| Formula | Symmetry | Case | Method | Remark | Result | observed |
|---|---|---|---|---|---|---|
| BiSb | R3m | +4.5% uniaxial strain along [0001] | LDA | - | lattice constant a 4.349 Å; lattice constant c 11.74 Å; density 8.569 g/cm³; mean distance to the nearest neighbour 2.969 Å; shortest distance from Bi to its first shell of neighbours 2.969 Å; longest distance from Bi to its first shell of neighbours 3.424 Å | unstrained BiSb (R-3m): density = 8.392 g/cm³ (284.15 K, specific gravity of Bi-Sb alloy) |
| Ti2WPtSi4 | Pm | at 4 GPa | PBEsol | - | lattice constant a 4.724 Å; lattice constant b 3.620 Å; lattice constant c 6.768 Å; density 8.522 g/cm³; mean distance to the nearest neighbour 2.457 Å; mean distance from the W site to its 11 nearest neighbours 2.731 Å | - |
| B4NPAs2 | Pmm2 | at 1.5 GPa | PBE+D3(BJ) | doubtful: the k-mesh, or the interpolation on it, may be too coarse | lattice constant a 3.117 Å; lattice constant c 5.451 Å; shortest distance from P to its first shell of neighbours 1.763 Å; longest distance from P to its first shell of neighbours 1.776 Å | - |
| Ga5AlN6 | R3 | - | PBE | - | lattice constant a 5.547 Å; lattice constant c 15.63 Å; density 5.498 g/cm³; mean distance to the nearest neighbour 1.940 Å | - |
| VSnS4 | P-3m1 | +1% uniaxial strain along [1-100] | PBE+D3(BJ) | - | lattice constant a 3.501 Å; lattice constant c 11.20 Å; density 4.188 g/cm³; mean distance to the nearest neighbour 2.471 Å; shortest distance from V to its first shell of neighbours 2.411 Å; longest distance from V to its first shell of neighbours 2.422 Å | - |
| Ag3CdNiSe4 | P-43m | spins ferromagnetic | PBE | - | lattice constant a 6.108 Å; density 5.907 g/cm³; mean distance to the nearest neighbour 2.567 Å | - |
| Co2PtPd | Cmmm | -1% uniaxial strain along [001] | PBE | - | lattice constant a 5.366 Å; lattice constant b 7.488 Å; lattice constant c 2.653 Å; density 13.07 g/cm³; mean distance to the nearest neighbour 2.653 Å; shortest distance from Pt to its first shell of neighbours 2.653 Å | - |
| HfMoO5 | Pm | - | PBEsol | - | lattice constant a 3.921 Å; lattice constant b 3.759 Å; lattice constant c 6.460 Å; density 6.247 g/cm³; mean distance to the nearest neighbour 1.877 Å | - |